tetragonal MnF₂(110)/monoclinic HgCdO₂(100) heterointerface
functional: r²SCAN+rVV10 with HSE06 band edges
valence band offset ΔEv (positive if lower in HgCdO₂): -0.833 eV
conduction band offset ΔEc (positive if lower in HgCdO₂): 2.13 eV

TiN on AlP(001)
functional: r2SCAN
interface energy E_int: 1.96 J m⁻²

rhombohedral MgCN₂(112̄0) with a hexagonal Ni₃N(101̄1) overlayer
functional: r²SCAN+rVV10
shortest interatomic distance across the interface: 1.91 Å
interface dipole barrier: 0.716 eV

tetragonal SrMoO₄(001) with a tetragonal K₂HgO₂(001) overlayer
functional: r²SCAN+rVV10
ideal work of separation (W_sep): 0.505 J m⁻²
shortest interatomic distance across the interface: 2.67 Å
interface dipole barrier: -2.36 eV

Ag(111) on YF3(111) (β-YF3 structure)
functional: r²SCAN+rVV10
remark: this method failed a lab check: a work of adhesion's change between two substrates
separation work: 0.460 J m⁻²
adhesion energy Wad (capped at twice the metal's surface energy): 0.459 J m⁻²
Young–Dupré contact angle: 129 °

rhombohedral NiBr₂(0001)/rhombohedral BaGeF₆(112̄0) heterointerface
functional: r²SCAN+rVV10 with HSE06 band edges
valence band offset ΔEv (positive if lower in BaGeF₆): 3.55 eV
conduction band offset ΔEc (positive if lower in BaGeF₆): -1.72 eV

cubic Ge(110) with a cubic SrCl₂(110) overlayer
functional: r²SCAN+rVV10
ideal work of separation (W_sep): 0.433 J m⁻²
shortest interatomic distance across the interface: 2.38 Å
interface dipole barrier: -0.961 eV

Tb/ZnSe(110) contact
functional: r²SCAN with HSE06 band edges
remark: this method failed a lab check: a barrier's change between two contacts on one III–V crystal; this method failed a lab check: a barrier's change between two nitrides or other such compounds on Si or Ge; 4f levels left out
electron barrier height: 0.227 eV
hole barrier height: 2.06 eV